Calculated properties

Calculations on the reaction Ru(C6H6)(chd)* → Ru(cyclo[CH2CHCHCHCHCH])(C6H6)* + H* on Ru(0001) (chd: 1,3-cyclohexadiene) with rev-vdW-DF2 (remark: this method missed its lab check) yield an energy barrier for the surface reaction from the adsorbed initial state of 1.25 eV and a saddle-point energy with respect to the gaseous reactant of -0.51 eV.

With r2SCAN+rVV10//rev-vdW-DF2, we obtain for the reaction Rh(cod)(Cp)* → Rh(cod)* + (Cp)* on Rh(211) (cod: 1,5-cyclooctadiene) (remark: the same calculation in rev-vdW-DF2 missed its lab check; the slab's lower magnetic state isn't used) an energy barrier for the surface reaction from the adsorbed initial state of 0.31 eV and a saddle-point energy with respect to the gaseous reactant of -3.45 eV.

Calculations on the dissociation of adsorbed SiHF into adsorbed SiF and H on Mo(111) with rev-vdW-DF2 (remark: this method missed its lab check) yield an energy barrier for the surface reaction from the adsorbed initial state of 0.14 eV.

With rev-vdW-DF2, we obtain for dissociation of adsorbed cyclo[CH(O)CHCH2CH2CHCH] into cyclo[CH(O)CHCH2CHCHCH]* and H* on Ir(211) (remark: this method missed its lab check) an energy barrier for the surface reaction from the adsorbed initial state of 0.24 eV.